Simulation summary

compound & system & functional & remark & thermodynamic threshold (T = 0 K) [eV] \\
\hline
gas-phase ion-pair formation e⁻ + GaF3(thf) → GaF2(thf)⁺ + F⁻ + e⁻ & thf: tetrahydrofuran & PBE0-D3(BJ)//ωB97X-D3(BJ) & not checked against measurements & 8.99 \\